Computed values

[rVV10] IBr in P2_1/c, No. 14, P = 2 GPa: longest distance from I to its first shell of neighbours = 2.982 Å, change in volume = -9.658 %
[r2SCAN+D3(BJ)] BiRhI6 in C2, No. 5, uniaxially strained by -2.25% along [100]: longest distance from I to its first shell of neighbours = 3.049 Å, mean transverse strain = 0.581 %